First-principles data

compound; case; theory; remark; intrinsic-atomic-orbital (IAO) charge of O (ground state) [e]
SiO₂ layer on the (001) surface of silicon; "O atom (bonded to 2 Si at 1.63 Å with an angle of 163°; 3.3 Å from the defect's centre; 2.2 Å into the amorphous SiO2 from the interface) at a Si dangling bond (backed by three Si) with added F (charge 0; at the interface) in a stack"; HSE06; one small model of the interface; -0.90